Calculated properties

We ran HSE06 ΔSCF on r²SCAN+rVV10 geometries on a surface Si atom (bonded to Si and 2 Ge, and to C of the adsorbate; 0.5 Å below the adsorbate-free surface's top heavy atom) beside reacted Pt(MeCp)Me3 (split into C8H13Pt (on Ge and Si) and CH3 (on Si)) on adsorbate-free (100) surface of Si₀.₅Ge₀.₅ with p(2×2)-ordered tilted dimers (coverage 0.82 per nm²) (remark: its lab check passed, but had no case like this; one random arrangement of the alloy; other products may be lower) and found that its Si 2p3/2 core-level binding energy (CLBE, from the surface's pre-adsorption vacuum level, aligned to one measured peak) is 104.24 eV and its Si 2p3/2 chemical shift referenced to the substrate's own Si 2p3/2 line is 0.01 eV.
When a surface Si atom (bonded to 3 N, and to C of the adsorbate; 0.2 Å below the adsorbate-free surface's top heavy atom) beside reacted HfCp(NMe2)3 (split into C11H22HfN3 (on N and Si) and H (on N)) on bare β-Si3N4(0001) (coverage 0.67 per nm²) is calculated with r²SCAN ΔSCF on r²SCAN+rVV10 geometries (remark: its lab check passed, but had no case like this; the surface is metastable, as it has a lower form; other products may be lower), the Si 2p3/2 core-level binding energy (CLBE, from the surface's pre-adsorption vacuum level, aligned to one measured peak) is 106.07 eV, the Si 2p3/2 chemical shift referenced to the substrate's own Si 2p3/2 line is -0.73 eV, the ΔBE_initial(Si 2p3/2) vs. substrate peak is -0.64 eV and the Si 2p3/2 XPS shift due to final-state effects, measured from the substrate's own peak is -0.09 eV.